formula; symmetry; case; functional; remark; result; lab value
Al3NiN; Pm-3m; on the lattice of Fe3NiN; GGA-PBEsol; -; maximum atom-resolved spin moment 0.000 Bohr magnetons; -
cadmium bromide (CdBr2); -; sheet; GGA-PBEsol; without LO-TO splitting; ω_max(Γ) 178 1/cm; -
lanthanum dititanate pyrochlore; -; (001) biaxial strain, ε_∥ = +2%, ε_⊥ = 0; GGA-PBEsol; -; lowest zone-center optical phonon frequency (negative if imaginary) -169.2 1/cm; -
trigonal Pd2CoNi; P3m1; lattice parameters set to Fe2CoNi values; GGA-PBEsol; -; "N(E) within ~0.2 eV of E_F 0.986 states/eV per atom; average Fermi velocity 3.531 10⁵ m/s; degree of spin polarisation around E_F -61.36 %; maximum atom-resolved spin moment 1.762 Bohr magnetons"; -
tetragonal ordered Zn0.5Hg0.5S; P-4m2; +1.5% uniaxial deformation along [100], cell otherwise fixed; GGA-PBE; -; lowest zone-center optical phonon frequency (negative if imaginary) 36.83 1/cm; -
trigonal CoNiCu2; P3m1; -0.8% equibiaxial strain in (0001); GGA-PBE; -; "N(E) within ~0.2 eV of E_F 0.653 states/eV per atom; degree of spin polarisation around E_F -34.79 %; maximum atom-resolved spin moment 1.671 Bohr magnetons"; -
tetragonal RhPb2; I4/mcm; -; GGA-PBE; -; N(E) within ~0.2 eV of E_F 0.571 states/eV per atom; -
wurtzite aluminum antimonide; -; +1.6% equibiaxial strain in (0001); GGA-PBEsol; doubtful; "mean electronic dielectric constant ε_∞ 11.98; directionally averaged long-wavelength refractive index 3.461"; "unstrained AlSb (F-43m): refractive index 3.4 (approximate); unstrained AlSb (zincblende, F-43m): electronic permittivity 10.24 (from refractive index)"